Simulation summary

According to ωB97M-V/SMD//B3LYP-D4 with no outer waters, aqueous [WO(C2H3O2)(OH)2(H2O)2] (distorted octahedral, doublet, ligand bound by 1 carboxyl O; ligand, in any protonation state: acetate) has a Wiberg bond index between W and the carboxyl O of the ligand of 0.46, a tungsten–oxo Wiberg bond order (WBO) of 1.79, a WBI_min(W–OH) of 0.75, a WBI_max(W–OH) of 0.78, a lowest W–O(H2O) WBI of 0.19 and a maximum tungsten–water bond order (Wiberg) of 0.36.